PET-OMat-S (machine-learned potential) predicts that TaNb2Mo3 (I4/mmm) (I4/mmm order with 67% unlike pairs) has a bulk elastic modulus of 215 GPa.

MACE-MPA-0 (machine-learned potential) gives Cd3Mg3Se2Te4 (Cm) a bulk elastic modulus of 35 GPa.

PET-OMAD-S (machine-learned potential) gives Zr4MoN4 (I4/m) a bulk elastic modulus of 218 GPa.

EAM (force field) predicts that AuCu3 (Pmm2) has a bulk elastic modulus of 120 GPa. In the lab, AuCu3 (phase not stated) shows a bulk modulus of 151.8 GPa (300 K, cubic, from single-crystal elastic constants).

SevenNet-0 (machine-learned potential) gives NaBe4As2P (C2/m) a bulk elastic modulus of 56 GPa.

WC predicts that NaCuSe (P63/mmc) has a bulk elastic modulus of 44 GPa.

DFT-PBEsol gives TaTi2Mo3 (I4/mmm) a bulk elastic modulus of 203 GPa.

DFT-PBEsol predicts that Mn3Ga (Pmm2) (remark: doubtful) has a bulk elastic modulus of 145 GPa.

optB88-vdW predicts that Pt5AgSi (P4/mmm) has a bulk elastic modulus of 192 GPa.

DFT-PBEsol predicts that MgCdS2 (P-4m2) has a bulk elastic modulus of 60 GPa.

hybrid DFT (HSE06) gives Nb3Mo2Al (P4/mmm) a bulk elastic modulus of 200 GPa.

PET-OMat-S (machine-learned potential) predicts that Nb3CrAl2C2 (P3m1) has a bulk elastic modulus of 160 GPa.

PET-MAD-S 1.6 (machine-learned potential) gives SrPdZnAs2 (I-4m2) a bulk elastic modulus of 68 GPa.

DFT (r2SCAN) predicts that ScPdGa (P-6m2) has a bulk elastic modulus of 110 GPa.

MACE-MPA-0 (machine-learned potential) predicts that V3PdN (Pm-3m) has a bulk elastic modulus of 213 GPa.

DFT-PBEsol predicts that NaBaCoH6 (F-43m) has a bulk elastic modulus of 37 GPa.